Computed values

According to optB88-vdW//rev-vdW-DF2, the surface reaction Ir(CH₂CHCH₂)₂_ads → Ir(CH₂CHCH₂)_ads + CH₂CHCH₂_ads over Ir(111) (remark: the same calculation in rev-vdW-DF2 missed its lab check; the saddle is mainly another motion than the bond's breaking) has an activation barrier from the adsorbed reactant of 0.60 eV.